r2SCAN+rVV10 gives Ca2Ge2Bi [#127] (remark: metallic, and in good metals electrons carry most of the heat) a bulk-to-shear modulus ratio of 1.79, a longitudinal wave velocity of 4.02 km/s, a transverse sound velocity of 2.28 km/s, a mean sound speed of 2.53 km/s, a Debye temperature (ΘD) of 256 K and a minimum lattice thermal conductivity κ_min of 0.55 W/m·K. r2SCAN+rVV10 gives C16H12BClN2 [#4] a Cl quadrupolar coupling constant CQ (absolute value) of 66.9 MHz and a position of the highest-frequency peak in the chlorine NQR spectrum of 33.5 MHz. DFT (r2SCAN) predicts that MnNi12Cu3 intermetallic [#123] has a Vzz(Mn) of -0.38 ×10²¹ V/m², a η of the EFG at Mn of 0.00, a Mn quadrupolar coupling constant CQ (absolute value) of 3.01 MHz and a position of the highest-frequency peak in the manganese NQR spectrum of 0.904 MHz. r2SCAN+U predicts that BaFeMo2O8 [C2/m] has a Curie temperature of 0.43 K, a magnetic ordering temperature in the mean-field approximation of 1.2 K, an asymptotic Curie temperature of 1.2 K, a magnon bandwidth of 0.29 meV, a spin-wave stiffness coefficient of 0.32 meV Å² and an exchange stiffness A of 0.00 pJ/m.